Compound  Symmetry  Method  Remark  Magnetization M [μB per atom]
MgZr4N6  #12  DFT-PBEsol  -  0.00
Li3Mo2N4  #187  DFT-r2SCAN  the magnetic order is undecided  0.02